We ran transition-state theory on optB88-vdW//r2SCAN+rVV10 on HfCl4 adsorbed on a full inhibitor layer of phenylphosphonic acid (bound by PhPO3H2 + OH* → PC6H6O3* + H2O; 3.4 per nm²) on a-SiO2 slab with 4.1 surface OH per nm² (supercell area of 1.45 nm²) (remark: not checked against measurements; one patch of a glass that a learned potential made; the slab has a lower form; with estimated vibrations) and found that its Arrhenius E_des for intact molecular desorption at 250 °C is 1.51 eV, its log10 k_des (k_des in s⁻¹) for desorption of the intact molecule at 150 °C is 0.0, its log10 k_des (k_des in s⁻¹) for desorption of the intact molecule at 250 °C is 3.4 and its log10 k_des (k_des in s⁻¹) for desorption of the intact molecule at 350 °C is 5.8.
When HfCl4 adsorbed on a full inhibitor layer of aniline (bound by aniline → C6H6N* + H*; 1.7 per nm²), less one molecule per cell, on bare amorphous HfO2 surface (supercell area of 1.19 nm²) is calculated with transition-state theory on ωB97M-V//r2SCAN+rVV10 (remark: not checked against measurements; one patch of a glass that a learned potential made; the reference layer relaxed to a lower form; with estimated vibrations), the Arrhenius E_des for intact molecular desorption at 250 °C is 3.31 eV, the log10 k_des (k_des in s⁻¹) for desorption of the intact molecule at 150 °C is -22.3, the log10 k_des (k_des in s⁻¹) for desorption of the intact molecule at 250 °C is -14.8 and the log10 k_des (k_des in s⁻¹) for desorption of the intact molecule at 350 °C is -9.7.
We ran transition-state theory on rev-vdW-DF2//r2SCAN+rVV10 on tricarbonyl(trimethylenemethane)ruthenium adsorbed on a full inhibitor layer of iodoethane (bound by EtI → C2H5* + I*; 1.7 per nm²), less one molecule per cell, on bare TiN(100) (1.78 nm² cell) (remark: not checked against measurements; a better pose may have been missed; its electronic state is in doubt; with estimated vibrations) and found that its Arrhenius E_des for intact molecular desorption at 250 °C is 0.89 eV, its log10 k_des (k_des in s⁻¹) for desorption of the intact molecule at 150 °C is 8.7, its log10 k_des (k_des in s⁻¹) for desorption of the intact molecule at 250 °C is 10.7 and its log10 k_des (k_des in s⁻¹) for desorption of the intact molecule at 350 °C is 12.1.
We ran transition-state theory on optB88-vdW//r2SCAN+rVV10 on tetrakis(tert-butoxo)hafnium adsorbed on a-InGaZnO4 slab with 6.9 surface OH per nm² (supercell area of 2.33 nm²) (remark: not checked against measurements; includes a rearrangement of the surface; one patch of a glass that a learned potential made; the adsorbed molecule has a nearly broken bond; the slab has a lower form) and found that its Arrhenius E_des for intact molecular desorption at 250 °C is 2.78 eV, its log10 k_des (k_des in s⁻¹) for desorption of the intact molecule at 150 °C is -10.5, its log10 k_des (k_des in s⁻¹) for desorption of the intact molecule at 250 °C is -4.1, its log10 k_des (k_des in s⁻¹) for desorption of the intact molecule at 350 °C is 0.1 and its log10 k_des (k_des in s⁻¹) for desorption of the intact molecule at 450 °C is 3.2.
We ran transition-state theory on rev-vdW-DF2//r2SCAN+rVV10 on bis(ethylcyclopentadienyl)ruthenium adsorbed on a full inhibitor layer of 1,3-diisopropylimidazol-2-ylidene (bound by IiPr → IiPr*; 1.3 per nm²) on bare Cu(111) (1.48 nm² cell) (remark: not checked against measurements; with estimated vibrations) and found that its Arrhenius E_des for intact molecular desorption at 250 °C is 0.56 eV, its log10 k_des (k_des in s⁻¹) for desorption of the intact molecule at 150 °C is 11.5 and its log10 k_des (k_des in s⁻¹) for desorption of the intact molecule at 250 °C is 12.8.
When MoO2Cl2 adsorbed on a full inhibitor layer of acetic acid (bound by AcOH → C2H3O2* + ½ H2; 5.2 per nm²), less one molecule per cell, on clean c-TaN(100), distorted (supercell area of 1.54 nm²) is calculated with transition-state theory on optB88-vdW//r2SCAN+rVV10 (remark: not checked against measurements; its electronic state is in doubt; the ideal slab's distortion is peculiar to this cell; with estimated vibrations), the Arrhenius E_des for intact molecular desorption at 400 °C is 3.84 eV, the log10 k_des (k_des in s⁻¹) for desorption of the intact molecule at 250 °C is -17.2, the log10 k_des (k_des in s⁻¹) for desorption of the intact molecule at 400 °C is -9.0 and the log10 k_des (k_des in s⁻¹) for desorption of the intact molecule at 550 °C is -3.7.
We ran transition-state theory on optB88-vdW//r2SCAN+rVV10 on MoCl5 adsorbed on a full inhibitor layer of acetone (bound by acetone → C3H5O* + ½ H2; 4.7 per nm²) on W (110), bare (supercell area of 1.48 nm²) (remark: not checked against measurements; each molecule is taken to wait as the bound ion; the adsorbed precursor is ionized, so this holds only at about one per cell; with estimated vibrations) and found that its Arrhenius E_des for intact molecular desorption at 400 °C is 1.62 eV, its log10 k_des (k_des in s⁻¹) for desorption of the intact molecule at 250 °C is 1.2, its log10 k_des (k_des in s⁻¹) for desorption of the intact molecule at 400 °C is 4.7 and its log10 k_des (k_des in s⁻¹) for desorption of the intact molecule at 550 °C is 6.9.
We ran transition-state theory on optB88-vdW//r2SCAN+rVV10 on tricarbonyl(trimethylenemethane)ruthenium adsorbed on a full inhibitor layer of aniline (bound by aniline + OH* → C6H6N* + H2O; 3.6 per nm²) on w-CoO(0001) with a bridging OH density of 5.7 × 10¹⁴ cm⁻² (Co native oxide model) (supercell area of 1.40 nm²) (remark: not checked against measurements; this method nearly closes the oxide's gap; with estimated vibrations) and found that its Arrhenius E_des for intact molecular desorption at 250 °C is 0.70 eV, its log10 k_des (k_des in s⁻¹) for desorption of the intact molecule at 150 °C is 9.1, its log10 k_des (k_des in s⁻¹) for desorption of the intact molecule at 250 °C is 10.8 and its log10 k_des (k_des in s⁻¹) for desorption of the intact molecule at 350 °C is 11.8.
We ran transition-state theory on r2SCAN+rVV10 on bis(ethylcyclopentadienyl)ruthenium adsorbed on a full inhibitor layer of butanethiol (bound by BuSH + OH* → C4H9S* + H2O; 3.8 per nm²), less one molecule per cell, on disordered RuO2 layer on Ru(0001), with 3.8 OH per nm² (a model of ruthenium's native oxide) (supercell area of 1.57 nm²) (remark: not checked against measurements; its electronic state is in doubt; one patch of a glass that a learned potential made; the reference layer relaxed to a lower form; with estimated vibrations) and found that its Arrhenius E_des for intact molecular desorption at 250 °C is 0.80 eV, its log10 of the pre-exponential factor for molecular desorption in s⁻¹ at 250 °C is 18.2, its log10 k_des (k_des in s⁻¹) for desorption of the intact molecule at 150 °C is 8.7, its log10 k_des (k_des in s⁻¹) for desorption of the intact molecule at 250 °C is 10.5 and its log10 k_des (k_des in s⁻¹) for desorption of the intact molecule at 350 °C is 11.8.
When H2 adsorbed on a full inhibitor layer of pivalic acid (bound by tBuCOOH → C5H9O2* + ½ H2; 3.8 per nm²) on Ru (0001), bare (supercell area of 1.57 nm²) is calculated with transition-state theory on r2SCAN+rVV10 (remark: this method missed its lab check on layers' densities and losses; a bond of the adsorbed molecule is much longer than in the gas), the Arrhenius E_des for intact molecular desorption at 250 °C is 0.57 eV, the log10 of the pre-exponential factor for molecular desorption in s⁻¹ at 250 °C is 14.9, the log10 k_des (k_des in s⁻¹) for desorption of the intact molecule at 150 °C is 8.1, the log10 k_des (k_des in s⁻¹) for desorption of the intact molecule at 250 °C is 9.4, the log10 k_des (k_des in s⁻¹) for desorption of the intact molecule at 350 °C is 10.3 and the log10 k_des (k_des in s⁻¹) for desorption of the intact molecule at 450 °C is 10.9.
When MoO2Br2 adsorbed on a full inhibitor layer of butanethiol (bound by BuSH → C4H9S* + ½ H2; 5.9 per nm²) on Mo (110), bare (supercell area of 1.54 nm²) is calculated with transition-state theory on optB88-vdW//r2SCAN+rVV10 (remark: not checked against measurements; it binds more strongly between the inhibitors; rates may be too high at low temperature; the adsorbed precursor is ionized, so this holds only at about one per cell; with estimated vibrations), the Arrhenius E_des for intact molecular desorption at 400 °C is 0.68 eV, the log10 k_des (k_des in s⁻¹) for desorption of the intact molecule at 250 °C is 10.4, the log10 k_des (k_des in s⁻¹) for desorption of the intact molecule at 400 °C is 11.9 and the log10 k_des (k_des in s⁻¹) for desorption of the intact molecule at 550 °C is 12.8.
When methoxo(methyl)bis(methylcyclopentadienyl)hafnium adsorbed on amorphous Si2N2O (1.7 NH2/nm², 3.4 OH/nm², 3.4 NH/nm²) (supercell area of 1.18 nm²) is calculated with transition-state theory on ωB97M-V//r2SCAN+rVV10 (remark: not checked against measurements; one patch of a glass that a learned potential made; the slab has a lower form), the Arrhenius E_des for intact molecular desorption at 250 °C is 1.14 eV, the log10 k_des (k_des in s⁻¹) for desorption of the intact molecule at 150 °C is 5.2, the log10 k_des (k_des in s⁻¹) for desorption of the intact molecule at 250 °C is 7.8, the log10 k_des (k_des in s⁻¹) for desorption of the intact molecule at 350 °C is 9.6 and the log10 k_des (k_des in s⁻¹) for desorption of the intact molecule at 450 °C is 10.8.
We ran transition-state theory on optB88-vdW//r2SCAN+rVV10 on dicarbonyl(cyclopentadienyl)cobalt adsorbed on a full inhibitor layer of acetylacetone (enol) (bound by Hacac → C5H7O2* + ½ H2; 2.7 per nm²), less one molecule per cell, on Co (0001), bare (supercell area of 1.47 nm²) (remark: not checked against measurements; with estimated vibrations) and found that its Arrhenius E_des for intact molecular desorption at 250 °C is 2.12 eV, its log10 k_des (k_des in s⁻¹) for desorption of the intact molecule at 150 °C is -6.6, its log10 k_des (k_des in s⁻¹) for desorption of the intact molecule at 250 °C is -1.8 and its log10 k_des (k_des in s⁻¹) for desorption of the intact molecule at 350 °C is 1.5.
When bis(ethylcyclopentadienyl)ruthenium adsorbed on a full inhibitor layer of butanethiol (bound by BuSH → C4H9S* + ½ H2; 6.5 per nm²), less one molecule per cell, on clean NiAl (110) facet (supercell area of 0.92 nm²) is calculated with transition-state theory on rev-vdW-DF2//r2SCAN+rVV10 (remark: not checked against measurements; the reference layer relaxed to a lower form; with estimated vibrations), the Arrhenius E_des for intact molecular desorption at 250 °C is 0.60 eV, the log10 k_des (k_des in s⁻¹) for desorption of the intact molecule at 150 °C is 11.1 and the log10 k_des (k_des in s⁻¹) for desorption of the intact molecule at 250 °C is 12.5.
When MoCl5 adsorbed on a full inhibitor layer of trimethoxy(phenyl)silane (bound by SiPh(OMe)3 + H* → SiC8H11O2* + CH4O; 1.8 per nm²), less one molecule per cell, on a-Al2O3 slab with 7.2 surface OH per nm² (supercell area of 1.11 nm²) is calculated with transition-state theory on r2SCAN+rVV10 (remark: not checked against measurements; one patch of a glass that a learned potential made; the slab has a lower form; with estimated vibrations), the Arrhenius E_des for intact molecular desorption at 400 °C is 1.66 eV, the log10 of the pre-exponential factor for molecular desorption in s⁻¹ at 400 °C is 18.2, the log10 k_des (k_des in s⁻¹) for desorption of the intact molecule at 250 °C is 2.2, the log10 k_des (k_des in s⁻¹) for desorption of the intact molecule at 400 °C is 5.8 and the log10 k_des (k_des in s⁻¹) for desorption of the intact molecule at 550 °C is 8.0.
We ran transition-state theory on HSE06-D3(BJ)//r2SCAN+rVV10 on RuO4 adsorbed on Si(100)-(2×1):OH,H (one pair per dimer, OH confined to one side of the dimer row) (supercell area of 1.18 nm²) (remark: not checked against measurements; a lower, reacted state exists; an electron probably moves on adsorption) and found that its Arrhenius E_des for intact molecular desorption at 250 °C is 0.82 eV, its log10 k_des (k_des in s⁻¹) for desorption of the intact molecule at 150 °C is 6.4, its log10 k_des (k_des in s⁻¹) for desorption of the intact molecule at 250 °C is 8.3, its log10 k_des (k_des in s⁻¹) for desorption of the intact molecule at 350 °C is 9.5 and its log10 k_des (k_des in s⁻¹) for desorption of the intact molecule at 450 °C is 10.4.
We ran transition-state theory on ωB97M-V//r2SCAN+rVV10 on H2O adsorbed on a full inhibitor layer of trimethoxy(propyl)silane (bound by Si(nPr)(OMe)3 + H* → SiC5H13O2* + CH4O; 2.0 per nm²) on amorphous WO3 with 4.1 OH/nm² (model of the native oxide on W) (supercell area of 1.46 nm²) (remark: r2SCAN+rVV10 missed its lab check on layers' densities and losses; one patch of a glass that a learned potential made) and found that its Arrhenius E_des for intact molecular desorption at 250 °C is 0.20 eV, its log10 k_des (k_des in s⁻¹) for desorption of the intact molecule at 150 °C is 12.4 and its log10 k_des (k_des in s⁻¹) for desorption of the intact molecule at 250 °C is 12.9.
When MoF6 adsorbed on OH/H-terminated Si0.5Ge0.5(100) (Si-OH and Ge-H on every dimer, alternating from side to side along the row) (supercell area of 1.22 nm²) is calculated with transition-state theory on rev-vdW-DF2//r2SCAN+rVV10 (remark: not checked against measurements; an electron probably moves on adsorption; one random arrangement of the alloy), the Arrhenius E_des for intact molecular desorption at 250 °C is 0.84 eV, the log10 k_des (k_des in s⁻¹) for desorption of the intact molecule at 150 °C is 5.7, the log10 k_des (k_des in s⁻¹) for desorption of the intact molecule at 250 °C is 7.6, the log10 k_des (k_des in s⁻¹) for desorption of the intact molecule at 350 °C is 8.9 and the log10 k_des (k_des in s⁻¹) for desorption of the intact molecule at 450 °C is 9.8.
We ran transition-state theory on optB88-vdW//r2SCAN+rVV10 on HfCl4 adsorbed on bare β-Mo2N(001) (1.44 nm² cell) (remark: not checked against measurements; its electronic state is in doubt; r2SCAN+rVV10's magnetism here may be an artefact; the slab has a lower form) and found that its Arrhenius E_des for intact molecular desorption at 250 °C is 3.41 eV, its log10 k_des (k_des in s⁻¹) for desorption of the intact molecule at 150 °C is -22.2, its log10 k_des (k_des in s⁻¹) for desorption of the intact molecule at 250 °C is -14.4, its log10 k_des (k_des in s⁻¹) for desorption of the intact molecule at 350 °C is -9.1 and its log10 k_des (k_des in s⁻¹) for desorption of the intact molecule at 450 °C is -5.4.